Simulation summary

(101)-oriented ZnBa₂ surface in I4/mcm, film 11.0 angstroms in thickness
functional: LDA
computed bandgap energy: 0.00 eV

Ni₆ErYSi₄ in P6/mmm
functional: r2SCAN
remark: not the ground state
computed bandgap energy: 0.00 eV

(100)-oriented Pb₅Se₂Te₃ surface in Immm, film 4.4 angstroms in thickness
functional: r2SCAN
remark: doubtful: the cells may differ in a second way, such as a distortion that only some of them made, so their differences needn't come from the stated change
computed bandgap energy: 1.30 eV

Ag₂Pt₃ in I4/mmm
functional: r2SCAN+D3(BJ)+SOC
computed bandgap energy: 0.00 eV

(001)-oriented UGeO₄ surface in I4₁/a, film 5.5 angstroms in thickness
functional: PBEsol
remark: doubtful
computed bandgap energy: 0.00 eV

(110)-oriented CoIrGe₂ surface in P4/mmm, film 8.2 angstroms in thickness
functional: vdW-DF2
computed bandgap energy: 0.00 eV

Ni₂ZrSi in P6₃/mmc
functional: HSE06
computed bandgap energy: 0.00 eV

(100)-oriented MgRb₂CsBr₅ surface in Immm, film 5.2 angstroms in thickness
functional: HSE06
computed bandgap energy: 4.78 eV